DFT results

When the second transition state in the aqueous cleavage of the Si-N bond of SiF3-NHBH2 (a cluster model of SiBN) by F⁻ (3 further explicit waters, etchant at 1 mol/L, associative path; at this point: Si-O forms) is calculated with B3LYP-D4/C-PCM, the length of the Si–N bond to the leaving group is 1.754 Å, the imaginary-mode frequency νi (magnitude) is 83 cm⁻¹, the d(Si–O) of the forming bond is 2.841 Å and the entering group–reaction centre–leaving group angle is 178 °.
When cadmium impurity atoms dissolved in Re (P63/mmc) is calculated with optB86b-vdW on r²SCAN geometries (remark: the same calculation in r2SCAN missed its lab check on differences between solutes), the activation energy for vacancy-mediated diffusion at equilibrium, referenced to the most stable site is 4.77 eV.
When Na on the Sb site in stibnite Sb2S3 (on the 4c site with 6 S neighbours at a mean 2.84 Å, with the pure elements as reservoirs) is calculated with rev-vdW-DF2 with HSE06 band edges (remark: a lower state may be missing; not checked against measurements), the E_form (EF at midgap) is -1.32 eV and the favored charge state for the Fermi level at the gap center is -2 e.
When the reaction Cl(g) → Cl(surface) on Cl-covered InP(110) at a coverage of 2.7 Cl atoms/nm², starting from the clean surface (1.47 nm² cell) is calculated with HSE06//r²SCAN+rVV10 (remark: r2SCAN+rVV10 missed its lab check on metals; a rebuilt layer, which a real surface needn't reach), the ΔEr averaged over coverage from 0 to this value is -3.12 eV.
We ran HISS on a complex of a Ga antisite on the As site and an As monovacancy in cubic GaAs (net spin 1 μB at charge 0 and 0 μB at charge -1, in a metastable form at charge -1) (remark: such values missed their lab check) and found that its ΔE_rel at q = 0, initial geometry q = -1 is 0.26 eV, its electron–phonon coupling strength (Huang–Rhys factor) in charge state 0, from the geometry of charge state -1 is 20, its effective phonon energy ħΩ in charge state 0, along the 0/-1 configuration coordinate is 12 meV, its ΔE_rel at q = -1, initial geometry q = 0 is 0.28 eV, its electron–phonon coupling strength (Huang–Rhys factor) in charge state -1, from the geometry of charge state 0 is 21 and its effective phonon energy ħΩ in charge state -1, along the 0/-1 configuration coordinate is 13 meV.
We ran r²SCAN+rVV10 on a free-standing (201) film of 8 cation layers cut from antipolar orthorhombic (Pbca) HfO2 (indexed on a 10.0 × 5.2 × 5.0 Å cell, with 3 H2O taken up on each face per 74 Å² cell) (remark: not checked against measurements; sensitive to the arrangement of H) and found that its average bond length of 3-fold coordinated O at the surface with the lower vacuum level is 2.09 Å, its mean net Bader charge of O with 3 nearest-neighbor cations at the face with the lower E_vac is -1.30 e, its ⟨d(OH–cation)⟩ for OH bound to 1 cation (lower-vacuum-level surface) is 1.97 Å, its average Bader charge of OH bonded to 1 cation on the surface with the lower vacuum level is -0.65 e, its average cation–OH bond length for OH coordinated to 2 cations on the lower-vacuum-level face is 2.19 Å and its ⟨q_Bader⟩ for OH coordinated by 2 cations on the lower-E_vac surface is -0.69 e.
We ran HSE06 on a V_O–OH complex near the Si4O5N2/Si(001) interface (0.3 Å into the amorphous Si4O5N2 from interface 1) (remark: one site in one model; shallow levels aren't counted; a lower structure may be missing; a nearby site is lower; a lower state of another sort isn't counted; its depth differs with its charge) and found that its stable charge state q for EF = EV (Si) is 1 e and its stable charge state at the Si CBM is -1 e.
When the gas-phase abstraction SiF4 + GeH3 → SiF3 + GeH3F is calculated with PW6B95-D3(BJ)//ωB97X-D3(BJ) (remark: the same calculation in ωB97M-V missed its lab check on activation energies), the ΔH‡ (298 K, doublet path, vs. separated reactants) is 151.1 kJ mol⁻¹.
When the reaction MoCp2Cl2(g) + 5/4 NH3(g) → Mo(s) + 7/4 CpH(g) + 5/4 HCN(g) + 2 HCl(g) is calculated with rev-vdW-DF2 (remark: this method missed its lab check, putting depositions too far uphill), the reaction energy (electronic) is 3.72 eV, the Gibbs reaction energy at 200 °C, all gases at 1 bar each is 1.18 eV, the Gibbs reaction energy at 300 °C, all gases at 1 bar each is 0.74 eV and the Gibbs reaction energy at 400 °C, all gases at 1 bar each is 0.30 eV.
We ran LAK on r²SCAN geometries on a Zn atom (bonded to 4 O at 1.93 to 2.02 Å) (the lower in coupling of 2 such) in amorphous 3:2:1 indium-gallium-zinc oxide (defect-free, quenched sample 7) (remark: such values missed their lab check; a learned potential made the glass) and found that its ⁶⁷Zn quadrupolar coupling constant C_Q is 18.9 MHz.
When an N vacancy with added F near the interface of Si3N4 on the polar faces of GaN (1.5 Å into the amorphous Si3N4 from interface 1, the Ga face, (0001), of GaN against Si3N4) is calculated with r2SCAN (remark: one site in one model; a metastable level in HSE06; the glass itself may hold the carrier; the defect moves or rebonds away from this site; the same calculation in HSE06 missed its lab check), the thermodynamic charge transition level ε(+2/+1) referenced to the GaN valence band maximum is 1.38 eV.
When an O atom (bonded to 2 In and 1 Ga; 3.03 Å from the defect) at an O vacancy holding one H (charge +1; as H on metal; the missing O was bonded to 3 In and 1 Ga; nearest metals Ga at 1.8 Å, In at 2.2 Å, In at 2.3 Å, In at 2.8 Å and Ga at 3.4 Å) in indium gallium oxide (amorphous, 3 In per 1 Ga) is calculated with r2SCAN (remark: such values missed their lab check; a learned potential made the glass), the ¹⁷O C_Q is 4.08 MHz and the EFG asymmetry parameter η is 0.35.
When a Cl atom (in BCl2; bonded to B; one of 2 alike) of reacted BCl3 (split into BCl2 (on O) and CH3Cl (with CH3 from the slab, with no bond to the surface)) on α-cristobalite SiO2(101) with 4.9 OCH3 per nm² (coverage 0.61 per nm²) is calculated with PBEsol ΔSCF on r²SCAN+rVV10 geometries (remark: its lab check passed, but had no case like this; other products may be lower), the BE(Cl 2p3/2) relative to E_vac of the surface prior to adsorption (single-line experimental calibration) is 204.77 eV.
When a complex of Li on the Zn site and Sn on the Ga site in InGaZnO4 (P2/m) (with its cations ordered, net spin 1 μB at charge +1 and 0 μB at charge 0) is calculated with DD-r²SCAN, the (+/0) defect level above the top of the valence band is 0.86 eV and the (+/0) defect level below the bottom of the conduction band is 3.23 eV.
We ran HSE06 on wurtzite Zn0.67Mg0.33O with Si on 2.08% of the cation sites and compensating vacancies on 2.08% of the cation sites (stress-free, one quasi-random Zn30Mg16SiO48 cell, single domain) (remark: the same calculation in r2SCAN+rVV10 missed its lab check) and found that its piezoelectric charge coefficient (d33) is 13.5 pm/V, its piezoelectric charge coefficient (d31) is -6.1 pm/V, its piezoelectric charge coefficient (d15) is -9.0 pm/V and its effective piezoelectric coefficient d33,f of a clamped film along c is 7.43 pm/V.
We ran HSE06 on a complex of C on the Si site and a N monovacancy in β-Si3N4 (on the N site with 3 Si neighbours at a mean 1.73 Å, net spin 0 μB at charge +3 and 1 μB at charge +2) (remark: one charge is never the lowest (negative U); such values missed their lab check) and found that its ΔE_rel at q = +3, initial geometry q = +2 is 1.97 eV, its electron–phonon coupling strength (Huang–Rhys factor) in charge state +3, from the geometry of charge state +2 is 65, its effective phonon energy ħΩ in charge state +3, along the +3/+2 configuration coordinate is 28 meV, its ΔE_rel at q = +2, initial geometry q = +3 is 1.92 eV, its electron–phonon coupling strength (Huang–Rhys factor) in charge state +2, from the geometry of charge state +3 is 48 and its effective phonon energy ħΩ in charge state +2, along the +3/+2 configuration coordinate is 37 meV.